{"compound": "ReMo3S6Te2", "space_group": "Cm, no. 8", "system": "at 2 GPa", "method": "r2SCAN+D3(BJ)", "longest Re bond length in the first coordination shell [Å]": 2.385, "volumetric strain [%]": -4.025}
{"compound": "ReTe2Cl12", "space_group": "P-1, no. 2", "method": "r2SCAN+rVV10", "longest Re bond length in the first coordination shell [Å]": 2.361}
{"compound": "Sn4Mo3ReW4", "space_group": "Amm2, no. 38", "system": "-0.75% biaxial strain in the (100) plane", "method": "DFT (r2SCAN)", "longest Re bond length in the first coordination shell [Å]": 3.177, "εzz (z normal to the (100) plane) [%]": 0.475}
{"compound": "C6H8N3O5Re", "space_group": "P-1, no. 2", "system": "at 2 GPa", "method": "r2SCAN+D3(BJ)", "longest Re bond length in the first coordination shell [Å]": 1.738, "volumetric strain [%]": -9.102}